Calculated properties

Zn2Al3 [#12] | SevenNet-0 (machine-learned potential) (remark: without LO-TO splitting) | highest-frequency Γ mode without LO–TO splitting: 223 1/cm
Bi3SbSe2Te4 [#8] | DFT (PBEsol) (remark: without LO-TO splitting) | highest-frequency Γ mode without LO–TO splitting: 162 1/cm
Ta2NbCN2 [Amm2] | DFT (PBE) (remark: without LO-TO splitting) | highest-frequency Γ mode without LO–TO splitting: 746 1/cm
Pb3Cd2S3Te2 [R3m] | PET-OMAD-S (machine-learned potential) (remark: without LO-TO splitting) | highest-frequency Γ mode without LO–TO splitting: 226 1/cm
TiNbO4 [#113] | DFT (PBE) (remark: without LO-TO splitting) | highest-frequency Γ mode without LO–TO splitting: 631 1/cm
AgCuSn [#139] | PET-OMat-S (machine-learned potential) (remark: without LO-TO splitting) | highest-frequency Γ mode without LO–TO splitting: 168 1/cm
LaY [#156] | DFT (PBE) (remark: without LO-TO splitting) | highest-frequency Γ mode without LO–TO splitting: 125 1/cm
Ti3MoN2 [#44] | SevenNet-l3i5 (machine-learned potential) (remark: without LO-TO splitting) | highest-frequency Γ mode without LO–TO splitting: 598 1/cm